ZrWC₂ in R3̄m | r2SCAN | average volume per atom 11 Å³ per atom
ordered Mg₀.₅Cd₀.₅Te in I4̄2d | PBEsol (remark: without LO-TO splitting) | maximum zone-center phonon frequency (no LO-TO splitting) 256 1/cm